Q: What does r²SCAN+rVV10 give for a free-standing (-101) film of 8 cation layers cut from monoclinic (P21/c) Hf0.5Zr0.5O2 (Hf and Zr in alternate planes, with 4 H2O taken up on each face per 35 Å² cell) (remark: not checked against measurements)?
A: The diagonal component of the surface stress tensor along the 5.21 Å cell edge (tension positive) is 0.54 N/m, the τ$_⊥$ (surface stress normal to the 5.21 Å cell edge, tension positive) is -0.06 N/m and the unsigned shear surface stress along the cell's 5.21 Å side is 0.00 N/m.